single Cu-for-Sc substitution in the terminating Sc plane of ScSi(010), axes c < a < b by rev-vdW-DF2 => perpendicular height of copper measured from the outermost atoms of the clean surface -0.54 Å, off-site displacement of Cu 0.54 Å, shortest Cu–Si distance 2.51 Å, shortest Cu–Sc distance 2.79 Å, Bader charge on Cu -0.11 e, largest host-lattice atomic displacement u_max 0.04 Å
Cu_Mo defect 3.1 Å beneath the Si-terminated surface of tetragonal MoSi₂(112) by rev-vdW-DF2 => perpendicular height of copper measured from the outermost atoms of the clean surface -3.29 Å, off-site displacement of Cu 0.22 Å, shortest Cu–Si distance 2.45 Å, Bader charge on Cu -0.13 e, largest host-lattice atomic displacement u_max 0.31 Å
Cu in place of one Al atom in the top plane of the Al/Rh-terminated RhAl(110) surface by rev-vdW-DF2 => perpendicular height of copper measured from the outermost atoms of the clean surface -0.01 Å, off-site displacement of Cu 0.01 Å, shortest Cu–Rh distance 2.63 Å, shortest Cu–Al distance 2.91 Å, Bader charge on Cu 0.05 e, largest host-lattice atomic displacement u_max 0.08 Å
one copper atom incorporated on the nickel sublattice of NiSi at 1.7 Å below the Ni/Si-terminated (111) face, crystal axes b, a, c in order of increasing length by rev-vdW-DF2 => perpendicular height of copper measured from the outermost atoms of the clean surface -1.68 Å, off-site displacement of Cu 0.05 Å, shortest Cu–Si distance 2.31 Å, shortest Cu–Ni distance 2.64 Å, Bader charge on Cu -0.26 e, largest host-lattice atomic displacement u_max 0.15 Å
Cu in place of one Mo atom in the top plane of the Mo(100) surface by rev-vdW-DF2 (remark: run without spin, though it may be magnetic) => perpendicular height of copper measured from the outermost atoms of the clean surface -0.04 Å, off-site displacement of Cu 0.22 Å, shortest Cu–Mo distance 2.65 Å, Bader charge on Cu -0.34 e, largest host-lattice atomic displacement u_max 0.25 Å